an extra Nb atom in amorphous Ru80P20, relaxed from the largest voids, mean over sites; r2SCAN meta-GGA (remark: a learned potential made the glass); net Bader charge on Nb in the relaxed resting position 1.37 e; atomic volume of Nb at its relaxed site from Bader analysis 12.2 Å3; m_Nb at the local minimum 0 μB; first-neighbour distance of the Nb atom at its local energy minimum 2.54 angstrom